Calculations on one triplet O2 molecule in organosilicate glass (SiCOH) with 25% of its bridges as Si-CH2-Si (Si32C16O48H32 model) (at one cell's lowest site, centred 2.75 Å from the nearest atom of the undisturbed glass, closest contact O to H 2.65 Å) with rev-vdW-DF2 on r2SCAN+rVV10 geometries (remark: not checked against measurements; the glass is a bond-switching model; the search can miss sites where the gas takes an electron or reacts) yield a solution energy E_sol (gas-phase reference, negative = bound) of -0.27 eV.
Calculations on a Zn atom (bonded to 4 O; 2.46 Å from the defect) at interstitial H (charge -1; as H on metal; nearest metals Zn at 1.7 Å, Zn at 1.8 Å, In at 2.2 Å, Zn at 2.5 Å and In at 3.2 Å) in amorphous InGaZnO4 with r²SCAN (remark: not checked against measurements; a learned potential made the glass; usually not the lowest form at this charge; without the cell's charged background, about 0.2 eV higher per unit of positive charge; with the core hole its sign may differ) yield a Zn 1s binding energy shift without final-state effects, relative to the Zn average in the defect-free film of 0.21 eV and an initial-state zinc 1s core-electron binding energy minus that of the same atom without the defect of 0.01 eV.
Calculations on C/CoSi2(110) (Co–Si-terminated surface) (1.2 C atoms/nm², most stable site) with r2SCAN+rVV10 on rescaled rev-vdW-DF2 geometries (remark: the same calculation in rev-vdW-DF2 missed its lab check on pure metals) yield an adsorption energy E_ads of C referenced to CH4(g) − 2 H2(g) (negative when exothermic) of 2.41 eV.
With r²SCAN, we obtain for an O atom (bonded to 2 In and 1 Ga; 3.37 Å from the defect) at an O vacancy holding one H (charge +1; as H on metal; the missing O was bonded to 2 Ga and 1 Zn; nearest metals Ga at 1.8 Å, Zn at 1.9 Å, Ga at 2.6 Å, Ga at 2.7 Å and Ga at 3.7 Å) in amorphous indium gallium zinc oxide with an atomic ratio of In:Ga:Zn = 2:1:1 (remark: not checked against measurements; a learned potential made the glass; without the cell's charged background, about 0.2 eV higher per unit of positive charge; with the core hole its sign may differ) an O 1s binding energy shift without final-state effects, relative to the O average in the defect-free film of 0.07 eV and an initial-state oxygen 1s core-electron binding energy minus that of the same atom without the defect of 0.05 eV.
With DD-r2SCAN, we obtain for the P_O defect in monoclinic HfO2 (space group P21/c) (on the O site with 3 Hf neighbours at a mean 2.08 Å, net spin 0 μB at charge +3 and 1 μB at charge +2, in a metastable form at charge +3) (remark: it has rearranged away from the named sites; one charge is never the lowest (negative U); one vibration describes it poorly; the host also self-traps holes; such values missed their lab check) an emission FWHM at 0 K for hole capture in charge state +2 of 0.41 eV.
Calculations on a Zn atom (bonded to 4 O; 3.42 Å from the defect) at an O vacancy (charge 0; the missing O was bonded to 1 In, 1 Ga and 1 Zn; nearest metals Ga at 1.4 Å, Zn at 2.0 Å, In at 2.0 Å, In at 3.3 Å and Zn at 3.4 Å) in amorphous indium gallium zinc oxide with an atomic ratio of In:Ga:Zn = 2:3:1 with r²SCAN (remark: not checked against measurements; a learned potential made the glass; with the core hole its sign may differ) yield a Zn 1s binding energy shift without final-state effects, relative to the Zn average in the defect-free film of 0.06 eV and an initial-state zinc 1s core-electron binding energy minus that of the same atom without the defect of -0.07 eV.
Calculations on the reaction GeH(OH)3⁺(g) → Ge(OH)3(g) + H⁺(g) with ωB97M-V//ωB97X-D3(BJ) (remark: not checked against measurements) yield a dissociation energy (T = 0 K) of 6.23 eV.
Calculations on substitutional O at the Mo site 2.4 Å below the Si-terminated Mo3Si(110) surface (O relaxes off the site) with rev-vdW-DF2 yield a vertical position of O above the clean surface's outermost atoms of -1.74 Å, an off-centre displacement of the oxygen atom of 0.99 Å, a nearest-neighbor O–Si distance of 1.84 Å, a nearest-neighbor O–Mo distance of 2.03 Å, an AIM atomic charge q_O of -1.28 e and a maximum host-atom displacement of 0.47 Å.
With ωB97M-V//ωB97X-D3(BJ), we obtain for the gas-phase reaction C6H5NH2 + Si(OCH3)(OSiH3)3 → CH3OH + Si(OSiH3)3(NHC6H5) (second reactant: a molecular model of a methoxy group; surface modeled: silica) (remark: not checked against measurements) a molar reaction enthalpy ΔrH at T = 298 K of 39.7 kJ mol⁻¹, a Gibbs free energy change for the reaction at 100 °C and 1 bar of 51.6 kJ mol⁻¹, a Gibbs free energy change for the reaction at 200 °C and 1 bar of 54.5 kJ mol⁻¹, a Gibbs free energy change for the reaction at 300 °C and 1 bar of 57.5 kJ mol⁻¹ and a Gibbs free energy change for the reaction at 400 °C and 1 bar of 60.4 kJ mol⁻¹.
Calculations on a substrate-free layer, 1.78 nm thick, parallel to the (11-20) plane of Os (space group P63/mmc) (13 atomic layers, 300 K, current along [1-100]) with RPBE on rescaled r2SCAN geometries (remark: not checked against measurements; the relaxation wasn't fully converged; functionals differ widely on its moments) yield a width-normalised Sharvin conductance GSh/W of 14.7 G₀/nm, a Sharvin conductance per unit cross section GSh/A of 0.636 ×10¹⁵ S/m², a specific ballistic conductance (G/A) divided by its bulk value of 0.569, a relative conductivity σ/σ_bulk (constant-τ approximation, same τ for both) of 0.213 and a relative contribution of the majority spin channel to the total ballistic conductance of 49 %.
With PBEsol on r2SCAN geometries, we obtain for slip by 1/2[1-10] on (111) in Ge (space group Fd-3m) (in the shuffle set, under 3% compressive strain along the plane's normal, counting the work against that constant stress) (remark: not checked against measurements) a γus (normal and lateral relaxation) of 1109 mJ/m².
Calculations on the B_Mg defect in B1 MgO (neutral, 1 unpaired electron, B relaxed off the site) with r2SCAN + T-matrix and Boltzmann transport (remark: this method missed its lab check; leaves out scattering by the defect's spin or reorientation) yield a lattice thermal conductivity at 300 K for a defect concentration of 1 × 10¹⁷ cm⁻³ of 53.8 W m-1 K-1, a lattice thermal conductivity (LTC) with 1 × 10^18 defects/cm^3 at T = 300 K of 53.5 W m-1 K-1, a phonon contribution to the thermal conductivity at 300 K with 1 × 10¹⁹ defects per cm³ of 51.6 W m-1 K-1, a lattice thermal conductivity at 300 K for a defect concentration of 1 × 10²⁰ cm⁻³ of 40.3 W m-1 K-1 and a phonon thermal conductivity at 300 K and a defect density of 1 × 10²¹ cm⁻³ of 21.2 W m-1 K-1.
With CCSD(T)//PBE0-D3(BJ), we obtain for the gas-phase reaction Sn(OEt)2 → Sn(OH)(OEt) + C2H4 (remark: not checked against measurements) a ΔH(298 K) of reaction of 50.4 kJ mol⁻¹.
With PBEsol ΔSCF on r2SCAN+rVV10 geometries, we obtain for an F atom (in F5Mo; bonded to Mo, and to Ru of the surface) of reacted MoF6 (split into F5Mo (on Al and Ru) and F (on Al and Ru)) on clean RuAl(110) surface (coverage 1.00 per nm²) (remark: not checked against measurements; other products may be lower) a F 1s CLS vs. Mo-bonded F in gas-phase MoF6 (WF of the adsorbate-free surface added) of -3.88 eV.
With r²SCAN, we obtain for magnesium- and niobium-codoped wurtzite GaN, with 4.17% and 2.08% of cation sites occupied, respectively (stress-free, one quasi-random Ga45Mg2NbN48 cell) (remark: not checked against measurements) a piezoelectrically stiffened longitudinal sound velocity along the c axis of 7.98 km s⁻¹.
With PBE0-D3(BJ), we obtain for gaseous Ga(dmae)3 (dmae: 2-dimethylaminoethoxo) a dipole moment μ of 0.89 D, a HOMO energy, E_HOMO of -6.10 eV, a theoretical E_LUMO − E_HOMO of 5.90 eV, a ZPVE of 1144.4 kJ mol⁻¹, an entropy at 298 K and standard pressure of 659 J/(mol K) and a harmonic ν̃ of the most intense IR band of 1157 cm^-1.